monoclinic hafnium dioxide [P2_1/c, monoclinic], Lu substituting for Hf adjacent to Sn substituting for Hf, charge 0, spin 1/2, about C1 symmetry, nucleus: O with 3 Hf at 2.15 to 2.21 Å and 1 O at 2.24 Å, with the most spin by HSE06 => ¹⁷O Fermi contact term -57.4 MHz, anisotropic ¹⁷O hyperfine coupling constant b (A∥ = a + 2b) -91.8 MHz, ¹⁷O quadrupolar coupling constant CQ -9.46 MHz, nuclear quadrupole coupling asymmetry η 0.13, atomic spin population (Voronoi partitioning) 0.572 electrons, integrated s spin density inside the atomic PAW sphere 0.011 electrons
corundum (aluminium oxide), C substituting for Al adjacent to Mg substituting for Al, charge +2, spin 1, about C1 symmetry, nucleus: O with 3 Al at 1.79 to 1.87 Å, 2.55 Å from the atom with the most spin by DD-PBE0 on HSE06 geometries => ¹⁷O Fermi contact term -7.06 MHz, anisotropic ¹⁷O hyperfine coupling constant b (A∥ = a + 2b) -3.63 MHz, ¹⁷O quadrupolar coupling constant CQ 3.73 MHz, atomic spin population (Voronoi partitioning) 0.045 electrons